According to r2SCAN, Ti2O3 [C2/m] has a bulk modulus B of 193 GPa. Measurements on Ti2O3 (α-Al2O3 type, R-3c) find a bulk modulus of 206.44 GPa (296 K, isothermal, Hill average of single-crystal constants, ultrasonic pulse). At the HSE06 level, MgCo2O4 [Pnma] shows a calculated energy gap of 3.85 eV. According to r2SCAN+rVV10, AlSiSe [R-3m] has a formation energy per atom of -0.57 eV per atom. According to r2SCAN, CaMgNi4 [F-43m] has a shear modulus G of 56 GPa and a Young's modulus of elasticity of 145 GPa. At the vdW-DF-cx level, La2SnTe7 [Cmmm] shows a cell volume per atom of 31.7 Å^3/atom. At the r2SCAN level, CoFe2Rh [No. 225] shows a ρ_calc of 9.08 g/cm3, an energy relative to the most stable decomposition products of 33 meV per atom, a cohesive energy E_c of 5.06 eV per atom and a DOS at the Fermi level of 0.62 per eV per atom. At the r2SCAN level, Au2O4Zn [No. 141] shows a bulk modulus B of 86 GPa. According to r2SCAN, with independent particles, AsBi4Si23W12 [No. 139] has an imaginary refractive index k of the film at 365 nm of 2.31 and a film RI at 365 nm of 3.74. At the r2SCAN+U, harmonic level, La-327 [No. 11] (element: O) shows a lowest ω_opt(Γ) (r2SCAN+U, < 0 if imaginary) of 36 cm^-1, a r2SCAN+U wavenumber of the highest optical mode at Γ excluding the non-analytical term of 627 cm^-1, a lowest phonon frequency at cell-doubling wave vectors (r2SCAN+U, negative if imaginary) of 27 cm^-1, an imaginary soft-mode frequency from r2SCAN with a Hubbard U correction (most negative value, 0 if none) of 0 cm^-1, a highest r2SCAN+U phonon frequency of 644 cm^-1 and a ⟨ω_ph⟩ (r2SCAN+U) of 286 cm^-1. According to Meep, on r2SCAN with the gap of HSE06, CsInS3Sr [No. 63] has an extinction ratio of the wire-grid polariser at a wavelength of 193 nm of 38.9 dB and a TM transmittance of the wire-grid polarizer at 193 nm of 26 %. According to r2SCAN, Au3Pt [No. 194] has a shear modulus G of 25 GPa and a Young's modulus of elasticity of 71 GPa. At the DD-r2SCANH level, aluminium monoxycarbide [No. 26] shows a calculated energy gap of 4.32 eV. According to r2SCAN, BiSn4PTe4 [Pnma] has a formation energy per atom of -0.16 eV per atom. At the r2SCAN level, the (111) surface of chalcopyrite ZnGeSb2 [I-42d] (remark: may be polar) shows an E_surf of 0.63 J/m^2. At the r2SCAN level, AlBiSe2 [No. 166] shows a ρ_calc of 6.51 g/cm3, an energy relative to the most stable decomposition products of 94 meV per atom, a cohesive energy E_c of 3.40 eV per atom and a DOS at the Fermi level of 0.13 per eV per atom. According to r2SCAN+U, molybdenum(IV) oxide [No. 87] has a bulk modulus B of 79 GPa.